Formula; Symmetry; Method; Remark; Alloy formation enthalpy from the Fd-3m parent compounds Sc2Ni2Se7 and Sc2Pt2Se7 [meV/atom]
Sc2NiPtSe7; Imma; vdW-DF; doubtful: it includes the strain energy of another functional's geometry; 3.722
Ni3PtSc4Se14; R-3m; mBEEF; doubtful: it includes the strain energy of another functional's geometry; 3.322